DFT results

At the transition-state theory on rev-vdW-DF2//r2SCAN+rVV10 level, the reaction N-H* + MoO2Br2 → N-MoO2Br* + HBr at a full inhibitor layer of acetylacetone (enol) (bound by Hacac + NH2* → C5H7O2* + NH3; 3.4 per nm²) on a-Si3N4 slab terminated by NH2 (4.3 nm⁻²) and NH (4.3 nm⁻²) (cell footprint 1.16 nm², gas pressure set to 10 Pa) (remark: not checked against measurements; a higher saddle may lie on the way; an unconfirmed saddle; its edge-sharing tetrahedra may be unusually reactive; one patch of a glass that a learned potential made; other bonds change too; the separated products may be too high; the slab has a lower form; with estimated vibrations) shows a log10 of the net rate per site in s⁻¹ at 250 °C, ignoring competing reactions of -15.9, a log10 of the net rate per site in s⁻¹ at 400 °C, ignoring competing reactions of -12.4 and a log10 of the net rate per site in s⁻¹ at 550 °C, ignoring competing reactions of -10.2.